We ran ωB97M-V/SMD//B3LYP-D4 with no outer waters on [Pt(SO$_{4}$)(OH)$_{2}$(H$_{2}$O)$_{3}$] in aqueous solution (octahedral, singlet, ligand bound by 1 sulfuryl O; ligand, in any protonation state: sulfate) and found that its E$_{HOMO}$ is -10.533 eV, its LUMO eigenvalue (state may have diffuse character) is -0.625 eV, its continuum solvation free energy ΔG$_{solv}$ is -253.5 kJ mol⁻¹ and its magnitude of the dipole moment is 21.93 D.
We ran ωB97M-V/SMD//B3LYP-D4 with no outer waters on [Co(SO$_{4}$)$_{2}$(H$_{2}$O)$_{4}$]- in aqueous media (octahedral, singlet, ligand bound by 2 sulfuryl O; ligand, in any protonation state: sulfate) and found that its E$_{HOMO}$ is -10.273 eV, its LUMO eigenvalue (state may have diffuse character) is -0.634 eV, its continuum solvation free energy ΔG$_{solv}$ is -347.4 kJ mol⁻¹ and its electric dipole moment μ (centre-of-mass origin) is 0.02 D.
We ran ωB97M-V/SMD//B3LYP-D4 with no outer waters on [Mn(H$_{2}$PO$_{4}$)$_{2}$(H$_{2}$O)$_{4}$] in aqueous solution (octahedral, sextet, ligand bound by 2 phosphoryl O, protonated at phosphoryl O ×4; ligand, in any protonation state: phosphate) and found that its E$_{HOMO}$ is -9.373 eV, its LUMO eigenvalue (state may have diffuse character) is 0.498 eV, its continuum solvation free energy ΔG$_{solv}$ is -218.4 kJ mol⁻¹ and its magnitude of the dipole moment is 13.96 D.
We ran ωB97M-V/SMD//B3LYP-D4 with no outer waters on [Au(CH$_{3}$N$_{5}$)(OH)$_{2}$(H$_{2}$O)]+ (solvent: water) (square planar, singlet, ligand bound by 1 ring N, protonated at ring N; ligand, in any protonation state: 5-aminotetrazolate) and found that its E$_{HOMO}$ is -9.928 eV, its LUMO eigenvalue (state may have diffuse character) is -1.060 eV, its continuum solvation free energy ΔG$_{solv}$ is -308.2 kJ mol⁻¹ and its electric dipole moment μ (centre-of-mass origin) is 8.72 D.
We ran ωB97M-V/SMD//B3LYP-D4 with no outer waters on aqueous [Ce(C2H3O3)(H2O)7]²⁺ (dodecahedral, doublet, ligand bound by 1 carboxyl O, protonated at alcohol O; ligand, in any protonation state: glycolate) and found that its E$_{HOMO}$ is -9.179 eV, its LUMO eigenvalue (state may have diffuse character) is 0.238 eV, its continuum solvation free energy ΔG$_{solv}$ is -1020.6 kJ mol⁻¹ and its electric dipole moment μ (centre-of-mass origin) is 24.91 D.